Simulation summary

[PBEsol] Co₃Pt₃Cu (space group Cm) (remark: without LO-TO splitting): highest zone-center phonon frequency = 248 cm⁻¹
[PBEsol] NaBaAgTiS4 (space group I-4): hole mass (harmonic mean over directions) = 0.667 m_e, elastic constant C11 = 73.03 GPa, elastic constant C12 = 43.92 GPa, elastic constant C13 = 28.56 GPa, elastic constant C33 = 56.50 GPa
[LDA+U] GdCoGe₃ (space group I4mm): density of states within about 0.2 eV of the Fermi level = 0.327 states/eV per atom, spin polarisation near the Fermi level = 1.22 %, largest spin moment on one atom = 6.910 μB
[GW (G₀W₀@r²SCAN)] Ga₄B₃As₇ (space group R3m), ε_biax = +2% in the (0001) plane, all other strains zero: theoretical smallest direct gap = 0.778 eV